iridium boride Ir3B2 [Fdd2, No. 43], neutral Ir-on-B antisite, 30-atom host supercell, Ir-rich regime | PET-OMat-S (machine-learned potential) | formation energy E_f 4.34 eV
cobalt chromium iron oxide CoCrFeO4 [Imma, No. 74] | r2SCAN (remark: not the ground state) | N(E) within ~0.4 eV of EF 0.232 states/eV per atom | degree of spin polarisation around EF -27.68 % | maximum local spin moment 3.864 Bohr magnetons
Rb3Ag3As2 [R-3m] | WC | electron effective mass 0.29 m_e
CmCd3O4 [Pm-3m] | HSE06 (remark: doubtful) | N(E) within ~0.4 eV of EF 0.089 states/eV per atom | degree of spin polarisation around EF -0.71 %